First-principles data

Crystal & Symmetry & Method & Bulk resistivity at room temperature [μΩ cm] & experiment \\
\hline
B2 OsZr & - & DFT-r2SCAN & 4.1 & - \\
delta′-NTi$_{2}$ & - & DFT-r2SCAN & 38.1 & - \\
Th2Bi2AsSe & P4mm & DFT-PBEsol & 10.8 & - \\
Ba3Ir4Pb4 & I-43m & DFT-PBEsol & 106.0 & - \\
Ir$_{2}$Li$_{3}$ & R$\bar{3}$m, no. 166 & DFT-r2SCAN & 9.6 & - \\
Al$_{2}$Ba$_{2}$GeSi & P$\bar{6}$m2, no. 187 & DFT-PBEsol & 118.3 & - \\
InNi$_{2}$Y$_{2}$ & Cmmm, no. 65 & DFT-PBEsol & 17.8 & - \\
CaCu$_{2}$Sr & P$\bar{6}$m2, no. 187 & DFT-r2SCAN & 12.1 & - \\
CMg$_{2}$O$_{3}$Ti$_{2}$ & R$\bar{3}$m, no. 166 & DFT-r2SCAN & 34.1 & - \\
B2 BePd & - & DFT-r2SCAN & 10.1 & - \\
C49 Si$_{2}$Ti & - & DFT-PBEsol & 15.5 & resistivity = 123 μΩ cm (C49) \\
LiOs2Be7Si2 & R3m & DFT-r2SCAN & 51.4 & - \\